r2SCAN+SOC gives In replacing Mg (site 1 of 3) in Mg₅ZnGa₆ (Immm) (1/15 substitution) an electronic DOS in a window of about ±0.4 eV centered on the Fermi energy of 0.323 states/eV per atom.

TM gives Ba replacing Sc in monoclinic wolframite ScNbO₄ (1/4 substitution) a net spin magnetic moment per cell of 1 μB and a maximum local spin moment of 0.396 μB.